Calculated properties

With DFT-HSE06, we obtain for a monoclinic Cu4Al(010) slab [P2_1/m] (t_film = 8.3 Å) a WF of 4.8 eV.
With DFT-HSE06, we obtain for a tetragonal LaIrAl3(100) slab [I4mm] (t_film = 10.7 Å) a WF of 3.8 eV.
Calculations on a hexagonal MgZrAl(10-10) slab [P-62m] (t_film = 20.4 Å) with DFT-PBEsol yield a WF of 3.9 eV.
Calculations on a sheet of triclinic BaRh2F12 [P-1] (N = 2 layers) with rVV10 yield a WF of 8.7 eV.
With DFT-r2SCAN, we obtain for a tetragonal Rh2NiAl3(110) slab [P4/mmm] (t_film = 8.4 Å) a WF of 4.9 eV.
With DFT-r2SCAN, we obtain for a tetragonal BaCuSe2(100) slab [P4/nmm] (t_film = 9.1 Å) a WF of 4.7 eV.
With DFT-r2SCAN, we obtain for a neutral missing sulfur atom (site 1 of 3) in a sheet of MnNb2S6 (27-site supercell) (remark: not the ground state) a WF of 5.5 eV.
Calculations on a monoclinic PdNi4(100) slab [C2/m] (t_film = 7.2 Å) with DFT-r2SCAN yield a WF of 4.6 eV.
Calculations on a sheet of monoclinic HfTaS2Se2 [Cm] (N = 2 layers) with r²SCAN+rVV10 (remark: doubtful) yield a WF of 5.0 eV.
Calculations on a tetragonal ZrFe4Si2(001) slab [P4_2/mnm] (t_film = 7.3 Å) with DFT-PBEsol yield a WF of 4.7 eV.
Calculations on an orthorhombic LaNiGe2(001) slab [Pnma] (t_film = 10.5 Å) with DFT-HSE06 yield a WF of 3.8 eV.
Calculations on a tetragonal Ta5Ru(110) slab [P4/mmm] (t_film = 4.5 Å) with r²SCAN+SOC yield a WF of 4.5 eV.